{"compound": "Sc2GaAlN4", "space_group": "Cm", "method": "PBE", "lowest Γ-point phonon frequency excluding acoustic modes (imaginary reported as negative) [cm-1]": 113.3}
{"compound": "β-AlLi", "space_group": "Fd-3m, #227", "method": "MACE-MPA-0 (machine-learned potential)", "lowest Γ-point phonon frequency excluding acoustic modes (imaginary reported as negative) [cm-1]": 254.9}